Computed values

L10 FeNi (space group P4/mmm) by r²SCAN (remark: doubtful: it includes the strain energy of another functional's geometry) => energy of mixing from Fe and Ni in the Fm-3m structure -471.6 meV/atom